Simulation summary

[PBEsol on r²SCAN+rVV10 geometries] short-circuited TiN(001)/BaTiO3(001)/TiN(001) heterostructure with BaTiO3 in the tetragonal P4mm phase, 16 cation planes thick, ending in TiO2 below and BaO above, rock-salt TiN strained to fit the film, abrupt single-domain model, polarized toward the top interface (remark: the same calculation in HSE06 missed its lab check; the electrode is strained by up to 6.1%; carriers spilled into the film in r2SCAN+rVV10, so barriers and fields reflect a pinned band edge, not the interface): n-type SBH (polarization away from the interface) = -0.05 eV, φ_Bn at the interface where P points from the film into the electrode = -0.23 eV, hole barrier Φ_h at the interface with negative bound polarization charge = 1.87 eV, hole barrier height for polarization directed toward the interface = 2.05 eV
[r²SCAN-D4//ωB97X-D3(BJ)] product complex for the gas-phase abstraction reaction MoF5 + SiH3 → MoF4 + SiH3F, in the S = 1 spin state (remark: not checked against measurements): ΔH(298 K) relative to separated reactants = -234.1 kJ mol⁻¹